Simulation summary

* intermetallic La2In (001) surface [Pnma], 14.6 Å film: DFT-HSE06 (remark: doubtful: it includes the strain energy of another functional's geometry) γ_surf 0.9 J/m²